Computed values

According to r2SCAN with semicore states, an O atom (bonded to 2 In and 1 Zn at 1.89 to 2.04 Å) in amorphous InGaZnO4 generated with a cooling rate of 3 K/ps (melt-quench model no. 1, without defects) (remark: such values missed their lab check; a learned potential made the glass) has a NQCC C_Q for ¹⁷O of 5.72 MHz.